Computed values

At the PBEsol level, hexagonal close-packed lutetium(0001) surface (slab thickness = 10.7 Å) shows an average nearest-neighbor distance of 3.307 angstrom, an extent of the slab's atomic coordinates along the surface normal of 7.974 angstrom and a shortest nearest-neighbor distance of 3.307 angstrom.